First-principles data

## barium metasilicate [Amm2], -1% (001) biaxial strain
rigid-ion Morse (force field) results
energy relative to the unstrained cell: 2.181 meV/atom
mean in-plane stress, positive in tension: -2.657 GPa

## ordered W₀.₂₅Mo₀.₇₅Se₂ [Pmm2], +0.75% uniaxial deformation along [100]
rev-vdW-DF2 results
energy relative to the unstrained cell: 0.540 meV/atom
uniaxial stress, positive in tension: 1.220 GPa

## Mg₇La [P4/mmm], -1% (001) biaxial strain
LDA results
remark: doubtful: it includes the strain energy of another functional's geometry
energy relative to the unstrained cell: -1.213 meV/atom

## La₃Sc [Imm2], -2.4% uniaxial deformation along [010]
MACE-MPA-0 (machine-learned potential) results
energy relative to the unstrained cell: 3.919 meV/atom
uniaxial stress, positive in tension: -1.560 GPa

## W₂MoCo [Fm3̄m], ε = +1.6% along [111], all other strain components zero
SevenNet-0 (machine-learned potential) results
energy relative to the unstrained cell: 3.831 meV/atom
uniaxial stress, positive in tension: 5.079 GPa

## MoW₂O₉ [Cmmm], -1.5% uniaxial deformation along [001]
PET-OMat-S (machine-learned potential) results
energy relative to the unstrained cell: 5.896 meV/atom
uniaxial stress, positive in tension: -8.299 GPa

## Y2O3 [R-3c], -2.4% biaxial strain in the (11-20) plane, other dimensions held
WC results
energy relative to the unstrained cell: 16.90 meV/atom
mean in-plane stress, positive in tension: -8.233 GPa

## ordered W₀.₅Mo₀.₅ [Pmm2], +2.4% uniaxial deformation along [010]
PET-OMAD-S (machine-learned potential) results
energy relative to the unstrained cell: 7.482 meV/atom
uniaxial stress, positive in tension: 6.437 GPa

## ordered Hf₀.₅Zr₀.₅Se₂ [C2/m], -3% uniaxial deformation along [100]
PET-OMat-S+D3(BJ) (machine-learned potential) results
energy relative to the unstrained cell: 3.457 meV/atom
uniaxial stress, positive in tension: -1.562 GPa

## monoclinic zirconium(IV) oxide, -0.75% (010) biaxial strain
PET-OMat-S (machine-learned potential) results
energy relative to the unstrained cell: 1.102 meV/atom
mean in-plane stress, positive in tension: -1.768 GPa

## PbSbAsO₆ [P312], -1.2% (0001) biaxial strain
PBEsol results
energy relative to the unstrained cell: 3.771 meV/atom
mean in-plane stress, positive in tension: -3.574 GPa

## ordered Ge₀.₇₅Si₁.₂₅C [Pm], -1.2% (100) biaxial strain
r2SCAN results
remark: doubtful
energy relative to the unstrained cell: 2.831 meV/atom

## palladium(II) selenite, two-dimensional (2D) nanosheet, isotropic in-plane strain of +1.5%
r2SCAN results
remark: doubtful: it includes the strain energy of another functional's geometry
energy relative to the unstrained cell: -0.247 meV/atom

## Hf₆TaNbC₈ [C2/m], -4.5% (001) biaxial strain, out-of-plane dimension fixed
SevenNet-0 (machine-learned potential) results
energy relative to the unstrained cell: 105.0 meV/atom
mean in-plane stress, positive in tension: -33.74 GPa

## ordered Cd₀.₂₅Zn₀.₇₅O [Pm], ε = +2% along [010], all other strain components zero
MACE-MPA-0 (machine-learned potential) results
energy relative to the unstrained cell: 2.590 meV/atom
uniaxial stress, positive in tension: 3.055 GPa

## boron nitride, two-dimensional (2D) nanosheet, uniaxial Δa/a_0 = +2.4% at fixed transverse dimensions, with a the shortest lattice vector
HSEsol results
remark: doubtful: it includes the strain energy of another functional's geometry
energy relative to the unstrained cell: 27.09 meV/atom